According to r2SCAN+rVV10, MoF₆ on the bare tantalum (110) surface (0.81 intact molecules per nm²) (remark: partly dissociated, with a bond stretched by over 18%; at best metastable, as a reacted form is lower in r2SCAN+rVV10) has a shortest bond from adsorbate F to surface Ta of 2.06 Å and a largest change in Mo-F bond length on adsorption of 0.384 Å.